Calculations on an ordered monolayer of the aminosilane C15H36N2Si (O-H* + R-SiMe2(NMe2) → O-SiMe2R* + HNMe2, R = 11-aminoundecyl) on α-cristobalite SiO2(101) with 4.9 Q³ silanols per nm² (areal density 2.45 nm⁻², 2-molecule supercell) with rev-vdW-DF2 (remark: this kind of calculation missed its lab check; such tilts were far too large) yield a mean tilt of the tails from the surface normal of 61 degrees.